Benchmark for tetragonal NaTaO3

Lattice constant a. Calculations give 5.491 Å with PBEsol, 5.427 Å with LDA and 5.548 Å with PBE. In the lab it is 5.508 Å (tetragonal perovskite, powder, sol-gel, 50 nm crystallites, X-ray diffraction).

Lattice constant c. Calculations give 3.936 Å with LDA, 3.987 Å with PBE and 3.958 Å with PBEsol. In the lab it is 3.882 Å (tetragonal perovskite, powder, sol-gel, 50 nm crystallites, X-ray diffraction).